Calculated properties

Calculations on Ti3SnO8 (titanium tin oxide) (P3m1, no. 156) with rigid-ion Morse (force field) (remark: doubtful: the cell and its end members may not have kept one structure) yield an energy of mixing from TiO2 and SnO2 in the P63/mmc structure of 6.523 meV/atom. With rigid-ion Morse (force field), we obtain for TiSn3O8 (titanium tin oxide) (P3m1, no. 156) (remark: doubtful: the cell and its end members may not have kept one structure) an energy of mixing from TiO2 and SnO2 in the P63/mmc structure of 5.330 meV/atom.